First-principles data

monoclinic HfO2(-111) ALD starting surface with 2.3 terminal hydroxyls and 2.3 bridging hydroxyls (OH) per nm², reaction O-H* + O-Hf(C5H5)(NMe2)2* → (O)2Hf(C5H5)(NMe2)* + HNMe2 (later ligand exchange; following O-H* + HfCp(NMe2)3 → O-Hf(C5H5)(NMe2)2* + HNMe2; the grafted Hf is bonded to two O of the surface), periodic surface cell, 1.31 nm² by transition-state theory on ωB97M-V//r2SCAN+rVV10 (remark: r2SCAN+rVV10 missed its lab check on barriers; a higher saddle may lie on the way) => log10 of the rate constant in s⁻¹ at 100 °C 0.5, log10 of the rate constant in s⁻¹ at 200 °C 3.2, log10 of the rate constant in s⁻¹ at 300 °C 5.1, log10 of the rate constant in s⁻¹ at 400 °C 6.3
H-covered Si(001)-2×1, with its top two layers of Ge, reaction H* + H* → H2(g) (recombinative desorption) with one atom from each of two neighbouring top atoms that aren't dimerised (GeH-H and GeH-H), periodic surface cell, 2.36 nm² by transition-state theory on RPBE//r2SCAN+rVV10 (remark: r2SCAN+rVV10 missed its lab check on barriers; a lower path may exist) => log10 of the rate constant in s⁻¹ at 400 °C 0.9, log10 of the rate constant in s⁻¹ at 600 °C 4.0, log10 of the rate constant in s⁻¹ at 800 °C 6.0, log10 of the rate constant in s⁻¹ at 1000 °C 7.3
Si(111), with one H on each top Si atom, etch step (*Si)SiF3 + HF(g) + NH3(g) → *SiH + NH3(g) + SiF4(g) (HF breaking the last Si-Si back bond, with NH3 as the proton's relay; once the site has reacted with 2 HF), 1.15 nm² cell by transition-state theory on RPBE//r2SCAN+rVV10 (remark: r2SCAN+rVV10 missed its lab check on barriers) => log10 k (k in s⁻¹) at 25 °C, starting from the adsorbed state -3.7, log10 k (k in s⁻¹) at 250 °C, starting from the adsorbed state 2.3, log10 k (k in s⁻¹) at 600 °C, starting from the adsorbed state 5.4
OH-terminated α-cristobalite SiO2(101), 4.9 single SiOH/nm², reaction O-Mo(NtBu)2(NMe2)* → O-MoH(NtBu)2* + MeN=CH2 (β-hydride elimination; following O-H* + Mo(NtBu)2(NMe2)2 → O-Mo(NtBu)2(NMe2)* + HNMe2; the grafted Mo is bonded to one O of the surface), periodic surface cell, 1.63 nm² by transition-state theory on RPBE//r2SCAN+rVV10 (remark: not checked against measurements; the products lie above the transition state) => log10 of the rate constant in s⁻¹ at 100 °C -18.6, log10 of the rate constant in s⁻¹ at 200 °C -12.0, log10 of the rate constant in s⁻¹ at 300 °C -7.6, log10 of the rate constant in s⁻¹ at 400 °C -4.6
bare W(110), reaction C5H5* + H* → CpH (ligand's removal by adsorbed hydrogen; following CpH → C5H5* + H*), 1.13 nm² cell by transition-state theory on r2SCAN+rVV10 (remark: not checked against measurements; the products lie above the transition state) => log10 of the rate constant in s⁻¹ at 100 °C 0.7, log10 of the rate constant in s⁻¹ at 200 °C 3.4, log10 of the rate constant in s⁻¹ at 300 °C 5.1, log10 of the rate constant in s⁻¹ at 400 °C 6.3
bare Ru(0001) surface, reaction H2O → OH* + H* (dissociative adsorption), periodic surface cell, 1.01 nm² by transition-state theory on r2SCAN+rVV10 (remark: this method missed its lab check on barriers) => log10 k (s⁻¹) for barrier crossing from the adsorbed state, 300 °C 6.6, log10 k (s⁻¹) for barrier crossing from the adsorbed state, 400 °C 7.5
β-Si3N4(0001) with 6.0 NH2 and 6.0 NH per nm², etch step (*N)2SiF2 + HF(g) + MeOH(g) → (*N)SiF3 + *NH + CH3OH(g) (HF breaking the Si-N back bond, with MeOH as the proton's relay; once the site has reacted with 1 HF; the site also has a dative bond to *NH2), 1.50 nm² cell by transition-state theory on RPBE//r2SCAN+rVV10 (remark: r2SCAN+rVV10 missed its lab check on barriers; a lower adsorbed state, with the proton already passed, may exist; a lower path may exist) => log₁₀ of the surface reaction rate constant k (s⁻¹) from the adsorbed state at 25 °C -18.5, log₁₀ of the surface reaction rate constant k (s⁻¹) from the adsorbed state at 250 °C -5.6, log₁₀ of the surface reaction rate constant k (s⁻¹) from the adsorbed state at 600 °C 1.3
otherwise H-passivated GaN(0001) slab in which one Al replaces the nearest like top-layer atom not bonded to the reactive site, reaction CH3* + H* → CH4(g) (recombinative desorption) at two neighbouring top atoms (Ga-CH3 and Ga-H), H on 3 of every 4 surface atoms, 1.05 nm² slab cell by transition-state theory on RPBE//r2SCAN+rVV10 (remark: r2SCAN+rVV10 missed its lab check on barriers) => log10 of the rate constant in s⁻¹ at 700 °C 1.0, log10 of the rate constant in s⁻¹ at 900 °C 3.1, log10 of the rate constant in s⁻¹ at 1100 °C 4.5
clean Si(001)-2×1, with one Ga atom in the nearest like top site that isn't bonded to the site, reaction PH3(g) → PH2* + H* (dissociative adsorption) at the two atoms of one dimer (bare Si and bare Si), 2.36 nm² cell by transition-state theory on rev-vdW-DF2//r2SCAN+rVV10 (remark: r2SCAN+rVV10 missed its lab check on barriers; the adsorbed state is at another site) => log10 k (s⁻¹) for barrier crossing from the adsorbed state, 400 °C 7.2, log10 k (s⁻¹) for barrier crossing from the adsorbed state, 600 °C 8.4, log10 k (s⁻¹) for barrier crossing from the adsorbed state, 800 °C 9.1, log10 k (s⁻¹) for barrier crossing from the adsorbed state, 1000 °C 9.7
otherwise H-saturated Ge(001)(2×1), reaction Cl* + H* → HCl(g) (recombinative desorption) with one atom from each of two neighbouring top atoms that aren't dimerised (GeH-Cl and SnH-H), periodic surface cell, 2.56 nm² by transition-state theory on rev-vdW-DF2//r2SCAN+rVV10 (remark: r2SCAN+rVV10 missed its lab check on barriers; a lower path may exist) => log10 of the rate constant in s⁻¹ at 300 °C 1.4, log10 of the rate constant in s⁻¹ at 400 °C 3.2, log10 of the rate constant in s⁻¹ at 500 °C 4.5
GaN(0001) surface with spectator H adatoms away from the reaction site, reaction NH2* + H* → NH3(g) (recombinative desorption) at two neighbouring top atoms (In-NH2 and Ga-H), H on 3 of every 4 surface atoms, 1.05 nm² slab cell by transition-state theory on rev-vdW-DF2//r2SCAN+rVV10 (remark: r2SCAN+rVV10 missed its lab check on barriers; the products lie above the transition state; the surface rearranged as it relaxed) => log10 of the rate constant in s⁻¹ at 700 °C 4.8, log10 of the rate constant in s⁻¹ at 900 °C 6.4, log10 of the rate constant in s⁻¹ at 1100 °C 7.6
hydroxyl-terminated hexagonal La2O3(0001) with a surface OH density of 10.0 nm⁻², reaction O-H* + O-Hf(NMe2)3* → (O)2Hf(NMe2)2* + HNMe2 (later ligand exchange; following O-H* + Hf(NMe2)4 → O-Hf(NMe2)3* + HNMe2; the grafted Hf is bonded to one O and two OH of the surface), periodic surface cell, 1.20 nm² by transition-state theory on r2SCAN+rVV10 (remark: this method missed its lab check on barriers) => log10 of the rate constant in s⁻¹ at 100 °C 10.3, log10 of the rate constant in s⁻¹ at 200 °C 10.8, log10 of the rate constant in s⁻¹ at 300 °C 11.2, log10 of the rate constant in s⁻¹ at 400 °C 11.4
OH-terminated α-Al2O3(0001) with a bridging-OH coverage of 15.3 per nm², reaction O-H* + (O)2MoF4* → (O)3MoF3* + HF (later ligand exchange; following O-H* + MoF6 → O-MoF5* + HF and then O-H* + O-MoF5* → (O)2MoF4* + HF; the grafted Mo is bonded to two O and one OH of the surface), periodic surface cell, 1.37 nm² by transition-state theory on rev-vdW-DF2//r2SCAN+rVV10 (remark: r2SCAN+rVV10 missed its lab check on barriers; the products lie above the transition state) => log10 of the rate constant in s⁻¹ at 100 °C 5.4, log10 of the rate constant in s⁻¹ at 200 °C 7.0, log10 of the rate constant in s⁻¹ at 300 °C 8.1, log10 of the rate constant in s⁻¹ at 400 °C 8.8
AlN(10-10) with full NH2 coverage of the surface Al sites and full H coverage of the surface N sites (one per site), reaction N-AlEt2* + NH3 + NH3 → N-AlEt(NH2)* + C2H6 + NH3 (co-reactant's ligand exchange; following N-H* + AlEt3 → N-AlEt2* + C2H6; the grafted Al is bonded to one N and one NH2 of the surface), periodic surface cell, 0.93 nm² by transition-state theory on ωB97M-V//r2SCAN+rVV10 (remark: r2SCAN+rVV10 missed its lab check on barriers; a higher saddle may lie on the way; a lower path may exist) => log10 k (s⁻¹) for barrier crossing from the adsorbed state, 100 °C -15.0, log10 k (s⁻¹) for barrier crossing from the adsorbed state, 200 °C -9.7, log10 k (s⁻¹) for barrier crossing from the adsorbed state, 300 °C -6.2, log10 k (s⁻¹) for barrier crossing from the adsorbed state, 400 °C -3.7